monoclinic hafnium(IV) oxide [P21/c, monoclinic], Sn-Sn pair (SnHf–SnHf), charge +1, spin 1/2, about C1 symmetry, nucleus: Sn with 7 O at 2.03 to 2.36 Å, part of the defect, 2.17 Å from the atom with the most spin by PBEsol on HSE06 geometries -> ∫(ρ↑ − ρ↓) dV over the atom's Voronoi cell -0.005 electrons